DFT results

At the hybrid DFT (HSE06) level, K2Na2ZnCd3Bi2Sb2 in Cm, monoclinic shows a calculated bandgap of 0.00 eV.
According to hybrid DFT (HSE06), a zirconium dopant on a bismuth site (ZrBi) in Cs2LiBiCl6 in Fm-3m, cubic (1/4 substitution) (remark: doubtful: it includes the strain energy of another functional's geometry) has a ΔE_sub of -3.29 eV.